DFT results

Calculations on MgHgSe2 [P3m1] (-2.25% uniaxial strain along [1-100]) with PBEsol yield a strain energy of 1.707 meV atom⁻¹ and a stress along the uniaxial loading direction (positive for tension) of -0.850 GPa.
With GFN1-xTB (tight binding), we obtain for Pb4SnTe5 [C2/m, #12] ((100)-plane biaxial strain: -0.5%) a strain energy of 0.458 meV atom⁻¹ and a ⟨σ_∥⟩ (tension positive) of -0.492 GPa.